compound & symmetry & theory & volume [Å³/atom] \\
\hline
SnLiCsCl$_{6}$ & No. 149 & MACE-MPA-0+D3(BJ) (machine-learned potential) & 31.9 \\
Na2CsNbO4 & I-42m & BLYP+D3(BJ) & 17.6 \\
orthorhombic CdPb₃SSe₂Te & Amm2 & SevenNet-0 (machine-learned potential) & 30.0 \\
Bi$_{3}$Sb$_{2}$Se & No. 164 & BEEF-vdW & 32.4 \\